Simulation summary

HSE06 gives TbNaSi2O6 (P-1, #2) an energy of formation of -3.04 eV/atom.
r2SCAN+rVV10 gives RbAlO2 (Fd-3m) an energy of formation of -2.81 eV/atom.
r2SCAN+rVV10 predicts that Mg(SH)I (Pmn21) (no spin) has a volume of 21.7 Å³/atom.
r2SCAN predicts that the (100) surface of CaZn15Be16Te32 (I-4m2) has a surface energy of 0.34 J/m2.
LDA predicts that the (110) surface plane of full-Heusler SnNbNi2 (spin polarization neglected) has a work function of 4.80 eV.
r2SCAN+U predicts that Ti5CaO11 (Pnma, #62) has a volume of 11.9 Å³/atom.
r2SCAN gives MgNaBO3 (C2/c, #15) an elongation of the equilibrium shape of 1.1, a flatness of the equilibrium shape of 1.505, a share of the equilibrium shape on its main form of face of 25 %, a mean surface energy of the equilibrium shape of 1.05 J/m², a formation energy of a 5 nm particle of -2.534 eV per atom and a sphericity of the equilibrium shape of 0.92.
r2SCAN gives Ni2Ge (P63/mmc) a volume of 11.5 Å³/atom.
r2SCAN+D4 gives aluminum arsenite (AlAsO3) (R-3, #148) a shear modulus of 37 GPa and a Young's modulus of 90 GPa.
r2SCAN+rVV10 gives Zr5Ti7O24 (Pc) a share of the equilibrium shape on its main form of face of 24 % and a sphericity of the equilibrium shape of 0.93.
r2SCAN+rVV10 gives the (10-11) surface plane of Cu2Rh3Sb (P-3m1, #164) a work function of 4.69 eV.
r2SCAN predicts that the (101) surface plane of ZrLa2O5 (Pnma, #62) has a surface energy of 0.88 J/m2.
r2SCAN gives the (310) surface of A15 Zr3Sn (Pm-3n) a work function of 3.67 eV.
LDA gives interstitial Co in Ni2Si (Pnma) a binding energy of one added Co atom of -3.10 eV, a volume that one added Co atom takes up of 16.6 Å³ and a change of the cell's net moment with one Co atom added of 0.00 μB.
HSE06 predicts that HfTeSe4 (P2/m, #10) has a calculated least direct gap of 1.25 eV.
HSE06 predicts that Ti4SnO10 (P-1) has a calculated least direct gap of 3.52 eV, a calculated band gap with spin-orbit coupling of 3.52 eV, a density of 4.87 g/cm³ and an energy above competing phases of 43 meV/atom.
HSE06, as a correction to r2SCAN gives the (010) surface plane of pyroxene-type GaBiO3 an electron affinity by HSE06 of 2.21 eV and an ionisation energy by HSE06 of 5.30 eV.
r2SCAN gives a neutral N vacancy in ScHf4N4 (I4/m) a change of the net moment by a vacancy of 0.00 μB.
r2SCANh gives V2In2O7 (C2/m, #12) a net moment of 0.18 μB/atom.
r2SCAN predicts that Al3Hf2Li (R-3m, #166) (remark: the magnetic order is undecided) has a largest atomic moment of 0.36 μB, a magnetisation of 0.00 T, a size of the spin polarisation at Fermi level of 0.00 % and a lead of parallel spins over the best other order of -1 meV per magnetic atom.
r2SCAN predicts that Bi4Ba3O12 (Im-3m, #229) has a volume of 16.5 Å³/atom.
HSE06 gives B1 cadmium sulfide a calculated least direct gap of 2.77 eV, a calculated band gap with spin-orbit coupling of 1.23 eV, a density of 5.92 g/cm³ and an energy above competing phases of 136 meV/atom. When CdS (P63mc) is measured, the density is 4.82 g/cm³ (300 K). When CdS (greenockite, P63mc) is measured, the band gap is 2.4 eV. When CdS (phase not stated) is measured, the band gap is 2.5 eV (macroscopic crystal).
r2SCAN predicts that cesium metavanadate (CsVO3) (Pbcm, #57) has an energy of formation of -2.57 eV/atom.
r2SCAN predicts that Pd4MgSi2 (P4_2/mnm, #136) (spin polarization neglected) has an energy of formation of -0.59 eV/atom.